Q: What does MACE-MPA-0 (machine-learned potential) give for Au2Cu2InSn (I4mm) (remark: without LO-TO splitting)?
A: The top zone-centre optical mode is 161 1/cm.

Task: estimate the SCAN result for ScAs3S6 (R3m) (remark: doubtful: it includes the strain energy of another functional's geometry).
Answer: formation energy -0.62 eV per atom

Task: estimate the DFT (PBEsol) result for ordered Sr0.5Ca0.5Br2 (Cmmm).
Answer: average electronic part of the relative permittivity 3.106 and polarization-averaged long-wavelength refractive index 1.762

Task: estimate the mBEEF result for Hf3TaSe6Te2 (P2/m) (remark: doubtful: it includes the strain energy of another functional's geometry).
Answer: formation energy -1.09 eV per atom